Calculated properties

Compound	Case	Theory	Remark	Result
the reaction Al(CH3)2Cl* → Al(CH3)Cl* + CH3* on Al/Ru-terminated RuAl(110)	-	optB88-vdW//rev-vdW-DF2	this method puts whole depositions too far uphill	ΔE_rxn (species adsorbed separately) -0.12 eV
h-BN	boron antisite on the nitrogen site next to a carbon dopant on a nitrogen site, at the measured lattice, charge 0, spin 1/2, about C1 symmetry, nucleus: B with 2 N at 1.44 to 1.48 Å and 1 B at 1.76 Å, 1.76 Å from the atom with the most spin	PBEsol on HSE06 geometries	-	¹¹B Fermi contact term A_iso 34.5 MHz; A_dip(¹¹B) (A∥ = A_iso + 2A_dip) 8.01 MHz; ¹¹B quadrupolar coupling constant CQ 3.04 MHz; net spin within the atom's Voronoi cell 0.114 electrons
the gas-phase dissociative ionization e⁻ + GeMe3(iPr) → GeMe2(iPr) + CH3⁺ + 2 e⁻	-	CCSD(T)//ωB97X-D3(BJ)	not checked against measurements	0 K thermochemical limit for the reaction 13.28 eV
A-type La2O3	zirconium dopant on a lanthanum site next to a vacancy on the oxygen sublattice, charge +2, spin 1/2, on the O site with 4 La at a mean 2.39 Å, about C3v symmetry, nucleus: Zr with 6 O at 2.14 to 2.18 Å, part of the defect, 4.04 Å from the atom with the most spin	r²SCAN on HSE06 geometries	hardly checked against measurements for such a metal; the isotropic part lacks core polarization; in a test radical the isotropic part was over 25% off the all-electron value	axial hyperfine parameter b of ⁹¹Zr (defined by A∥ = a + 2b) -1.41 MHz
Sn-doped BAs (F-43m, 5.7×10²⁰ cm⁻³, 1.56% of B sites substituted)	periodic dopants in the neutral charge state, lattice vectors of the r2SCAN-relaxed undoped host, spin-orbit effects omitted	r2SCAN meta-GGA	not checked against measurements	number of delocalised electrons contributed per dopant 1
a 4-atom Re cluster on Pt(111)	unreacted with the surface	RPBE	the same calculation in r2SCAN+rVV10 missed its lab check	heaped or upright minus flat-lying energy difference 0.79 eV
Ge(111):H with one H per top Ge	etch step I(g) → I (on its neighbour Ge), with the surface's Ge-Ge parted (the first reaction of I• near the Ge-Ge back bond of (*Ge)GeI3; once the site has reacted with 2 HI), A = 1.25 nm² per surface cell	r²SCAN+rVV10	this method missed its lab check on barriers; a barrierless path may exist; another bond may react more easily; its electronic state is in doubt; semilocal DFT tends to lower or remove radicals' barriers; without the halogen atom's spin-orbit coupling	ΔETS (relative to the separated reactants) -0.55 eV
a perfect crystal of bcc Mo	pulled normal to (431) at 0 K with the lateral lattice held and no shear, in its smallest cell, which allows no slip, tension positive	r2SCAN meta-GGA	-	stress along the loading direction at 0% strain -0.1 GPa; stress along the loading direction at 3% strain 11.5 GPa; stress along the loading direction at 6% strain 20.9 GPa; stress along the loading direction at 9% strain 28.3 GPa; stress along the loading direction at 12% strain 33.8 GPa; stress along the loading direction at 15% strain 37.8 GPa
gaseous SiEt	name: ethylsilicon	G0W0@ωB97X-D3(BJ)//ωB97X-D3(BJ)	not checked against measurements	IE of occupied level 1, numbered from the top with degenerate levels merged 7.2 eV; IE of occupied level 2, numbered from the top with degenerate levels merged 9.3 eV; IE of occupied level 3, numbered from the top with degenerate levels merged 9.7 eV; IE of occupied level 4, numbered from the top with degenerate levels merged 12.9 eV; IE of occupied level 5, numbered from the top with degenerate levels merged 13.2 eV; IE of occupied level 6, numbered from the top with degenerate levels merged 13.7 eV
reaction Al(CH3CH(CH2)CH3)(dmap)* → Al(CH3CH(CH2)CH3)* + dmap* on Al-terminated NiAl(100)	dmap: 1-dimethylamino-2-propoxide	rev-vdW-DF2	this method puts whole depositions too far uphill	ΔE_rxn (species adsorbed separately) -0.31 eV
β-Si3N4(0001) with 6.0 × 10¹⁴ OH/cm² and 6.0 × 10¹⁴ NH/cm²	etch step (*N)2(*NH)SiF + HCl(g) → (*N)2SiClF···*NH2 (HCl adding across the Si-N back bond (to *NH)), 1.50 nm² slab model	HSE06-D3(BJ)//r²SCAN+rVV10 with a ωB97M-V cluster correction	r2SCAN+rVV10 missed its lab check on barriers; the surface is metastable, as it has a lower form	barrier height ΔE‡ above the adsorbed pre-reaction complex 1.26 eV
the reaction SiHCl3* → SiHCl2* + Cl* on Ni/Si-terminated NiSi(111) precovered with 1.9 (Cp) per nm²	1.54 nm² cell	RPBE//rev-vdW-DF2	not checked against measurements	ΔE_rxn (species adsorbed separately) -1.25 eV